DFT results

At the r²SCAN+rVV10 with HSE06 band edges level, the InSe(0001) [P6̄m2]/cubic BeS(111)B heterojunction shows an E_v(InSe) - E_v(BeS) of 0.128 eV and an E_c(InSe) - E_c(BeS) of -2.85 eV.
At the r²SCAN+rVV10 with HSE06 band edges level, C2/m Ga2O3(100) on Cmcm Sr3Sn2O7(100) shows an E_v(Ga₂O₃) - E_v(Sr₃Sn₂O₇) of -0.847 eV and an E_c(Ga₂O₃) - E_c(Sr₃Sn₂O₇) of -0.809 eV.
At the r²SCAN+rVV10 with HSE06 band edges level, the trigonal La₂O₃(0001)/monoclinic LaNbO₄(221̄) heterojunction shows an E_v(La₂O₃) - E_v(LaNbO₄) of 0.538 eV and an E_c(La₂O₃) - E_c(LaNbO₄) of 0.551 eV.
According to r²SCAN+rVV10 with HSE06 band edges, P4mm BaTiO3(110) on C2/m AlWO4(20-1) has an E_v(BaTiO₃) - E_v(AlWO₄) of -0.414 eV and an E_c(BaTiO₃) - E_c(AlWO₄) of 0.540 eV.
At the r²SCAN+rVV10 with HSE06 band edges level, the cubic SiGe(110)/cubic CaS(100) heterojunction, lattice match 2 shows an E_v(SiGe) - E_v(CaS) of 2.39 eV and an E_c(SiGe) - E_c(CaS) of 0.00611 eV.
According to r²SCAN+rVV10 with HSE06 band edges, P63/mmc Na3P(0001) on P63/mmc MoTe2(0001) has an E_v(Na₃P) - E_v(MoTe₂) of 0.778 eV and an E_c(Na₃P) - E_c(MoTe₂) of 0.727 eV.
At the r²SCAN+rVV10 with HSE06 band edges level, the rhombohedral Al₂O₃(011̄2)/hexagonal PbI₂(0001) [4H polytype] heterojunction, lattice match 2 shows an E_v(Al₂O₃) - E_v(PbI₂) of -1.64 eV and an E_c(Al₂O₃) - E_c(PbI₂) of 4.36 eV.
At the r²SCAN+rVV10 with HSE06 band edges level, the trigonal Nd₂O₂Se(011̄1)/orthorhombic AlInN₂(100) [wurtzite (11-20)] heterojunction (remark: 4f levels left out) shows an E_v(Nd₂O₂Se) - E_v(AlInN₂) of 0.429 eV and an E_c(Nd₂O₂Se) - E_c(AlInN₂) of 0.896 eV.
At the r²SCAN+rVV10 with HSE06 band edges level, the orthorhombic Bi₂SiO₅(110)/orthorhombic ZrGeTe₄(010) heterojunction shows an E_v(Bi₂SiO₅) - E_v(ZrGeTe₄) of -1.67 eV and an E_c(Bi₂SiO₅) - E_c(ZrGeTe₄) of 1.43 eV.
According to r²SCAN+rVV10 with HSE06 band edges, Fd-3m Ge(111) on P4/nmm LaOF(101) has an E_v(Ge) - E_v(LaOF) of 3.25 eV and an E_c(Ge) - E_c(LaOF) of -2.47 eV.
At the r²SCAN+rVV10 with HSE06 band edges level, R-3c CaCO3(10-14) on R-3c Al2O3(11-23) shows an E_v(CaCO₃) - E_v(Al₂O₃) of 1.10 eV and an E_c(CaCO₃) - E_c(Al₂O₃) of 0.0407 eV.
According to r²SCAN+rVV10 with HSE06 band edges, the cubic CdS(110)/α-Ge₃N₄(101̄0) heterojunction has an E_v(CdS) - E_v(Ge₃N₄) of 0.206 eV and an E_c(CdS) - E_c(Ge₃N₄) of -1.51 eV.